ordered Cs$_{0.5}$Rb$_{0.5}$Li$_2$Sb in Pmm2 by PBEsol → isotropic shear modulus μ (Hill approximation) 10.66 GPa, Hill Young's modulus E$_H$ 26.48 GPa, ν$_H$ 0.242, longitudinal sound speed in the polycrystalline material 3.033 km/s, S-wave velocity of the polycrystalline material 1.770 km/s, Θ$_D$ (elastic) 188.4 K
half-Heusler HfPtPb in F-43m by PET-OMat-S (machine-learned potential) → isotropic shear modulus μ (Hill approximation) 54.99 GPa, Hill Young's modulus E$_H$ 143.7 GPa, C11 186.2 GPa, C12 92.05 GPa, C44 61.03 GPa, ν$_H$ 0.306
MgYScCo$_2$ in I-4m2 by SevenNet-0 (machine-learned potential) → isotropic shear modulus μ (Hill approximation) 24.79 GPa, Hill Young's modulus E$_H$ 68.31 GPa, C11 111.3 GPa, C12 86.64 GPa, C13 73.71 GPa, C33 153.3 GPa
ordered YOI$_{0.25}$Br$_{0.75}$ in Cm by MACE-MPA-0+D3(BJ) (machine-learned potential) → isotropic shear modulus μ (Hill approximation) 18.86 GPa, Hill Young's modulus E$_H$ 47.32 GPa, ω$_{max}$(Γ) of the simulation cell 484.6 cm⁻¹, enthalpy of mixing ΔH$_{mix}$ from the R-3m end members YOBr and YOI -0.109 meV/atom, ν$_H$ 0.255